Computed values

cinnabar-type HgSe (space group P3$_{2}$21), chlorine replacing selenium, substitution level 1/12
functional: rev-vdW-DF2
substitution energy: -0.23 eV

Cu$_{4}$CrSe$_{4}$ (space group I-42m), indium replacing chromium, substitution level 1/4
functional: r2SCAN
remark: doubtful: it includes the strain energy of another functional's geometry
substitution energy: 0.99 eV

ScSCl (space group Pmmn), zirconium replacing scandium, substitution level 1/8
functional: r²SCAN+D3(BJ)
substitution energy: 1.49 eV

ordered Ga$_{0.75}$Al$_{0.25}$N (space group Fmm2), indium replacing aluminum, substitution level 1/4
functional: HSE06
substitution energy: 3.58 eV

ordered In$_{0.8}$Al$_{0.2}$N (space group I-4m2), carbon replacing nitrogen (site 3 of 3), substitution level 1/25
functional: HSE06
remark: doubtful: it includes the strain energy of another functional's geometry
substitution energy: 3.70 eV

WAs$_{2}$ (space group C2/m), gallium replacing tungsten, substitution level 1/12
functional: PBEsol
substitution energy: 1.47 eV

AgAlGeO4 (space group I-4), Zn substituting for Al, 1 in 5
functional: r²SCAN+rVV10
substitution energy: 5.87 eV

Ca2Mg3Ir (space group P63/mmc), Na substituting for Ca, 1 in 12
functional: PET-MAD-S 1.6 (machine-learned potential)
substitution energy: 0.61 eV

Sn$_{5}$Ge$_{7}$ (space group P-4m2), phosphorus replacing germanium (site 4 of 4), substitution level 1/14
functional: r2SCAN
substitution energy: 0.37 eV

TlCuHfS3 (space group Cmcm), Zr substituting for Hf, 1 in 6
functional: BEEF-vdW
remark: doubtful: it includes the strain energy of another functional's geometry
substitution energy: -0.05 eV

Pu$_{2}$Ir (space group P31m), aluminum replacing iridium (site 2 of 2), substitution level 1/9
functional: r2SCAN
remark: doubtful: it includes the strain energy of another functional's geometry
substitution energy: 1.32 eV

tetragonal YC$_{2}$, germanium replacing carbon, substitution level 1/16
functional: r²SCAN+SOC
substitution energy: 2.25 eV

Mg2WPd9 (space group P4/mmm), Al substituting for Mg, 1 in 8
functional: r²SCAN+SOC
remark: doubtful: it includes the strain energy of another functional's geometry
substitution energy: -0.63 eV

Ta3Sn (space group Pm-3n), W substituting for Ta, 1 in 24
functional: PBEsol
substitution energy: 0.28 eV

Lu$_{3}$Au$_{3}$Sb$_{4}$ (space group I-43d), phosphorus replacing antimony, substitution level 1/16
functional: r2SCAN
substitution energy: 0.23 eV

Sc$_{4}$Hf$_{3}$TaN$_{8}$ (space group R-3m), sulfur replacing nitrogen (next to 3 Hf and 3 Sc), substitution level 1/16
functional: TM
remark: doubtful: it includes the strain energy of another functional's geometry
substitution energy: 2.60 eV

Fr$_{2}$PtH$_{2}$ (space group I4/mmm), palladium replacing platinum, substitution level 1/5
functional: HSE06
remark: doubtful: it includes the strain energy of another functional's geometry
substitution energy: 0.19 eV

ZrPdSi (space group Pnma), cadmium replacing palladium, substitution level 1/8
functional: r²SCAN+rVV10
substitution energy: 2.29 eV

Si (space group Ia-3), Pd substituting for Si, 1 in 64
functional: r2SCAN
substitution energy: 0.10 eV

CdHg$_{2}$SeO$_{6}$ (space group P-1), nitrogen replacing oxygen (site 1 of 6), substitution level 1/24
functional: PBEsol
substitution energy: 4.45 eV

LaAg4Zn (space group F-43m), Sm substituting for La, 1 in 4
functional: MACE-MPA-0 (machine-learned potential)
substitution energy: 0.08 eV

rocksalt ScN (space group Fm-3m), cadmium replacing scandium, substitution level 1/27
functional: mBEEF
remark: doubtful: it includes the strain energy of another functional's geometry
substitution energy: 6.65 eV

Sr$_{6}$RhGa$_{2}$ (space group P31m), lead replacing gallium, substitution level 1/6
functional: r²SCAN+SOC
substitution energy: -1.05 eV

A15 Nb$_{3}$Sn, antimony replacing tin, substitution level 1/8
functional: PET-OMat-S (machine-learned potential)
substitution energy: -0.39 eV